Computed values

zinc-blende GaP [F-43m], N on P's site next to a vacancy of P by HSE (remark: N_P–v_P(-3) can rearrange into a lower defect; N_P–v_P can rearrange into a lower defect) → metastable (2-/3-) level relative to the valence band maximum 1.96 eV, metastable (2-/3-) level's depth below the conduction band minimum 0.27 eV
alpha-Al2O3 [R-3c], Ge on Al's site by PBE0 (remark: some electrons of Ge_Al(-3) may be the host's own) → metastable (2-/3-) level relative to the valence band maximum 8.16 eV
monoclinic HfO2, point defect N(O) by HSE → metastable (4+/3+) level relative to the valence band maximum 1.31 eV, metastable (4+/3+) level's depth below the conduction band minimum 4.37 eV, metastable (3+/2+) level relative to the valence band maximum 1.21 eV, metastable (3+/2+) level's depth below the conduction band minimum 4.48 eV, metastable (2+/+) level relative to the valence band maximum 1.81 eV, metastable (2+/+) level's depth below the conduction band minimum 3.87 eV
rutile TiO2, v(O)-Nb(Ti) pair by HSE (remark: sensitive to the host's soft mode; Nb_Ti–v_O(+3) may not be converged) → metastable (3+/2+) level relative to the valence band maximum 3.17 eV, metastable (3+/2+) level's depth below the conduction band minimum 0.22 eV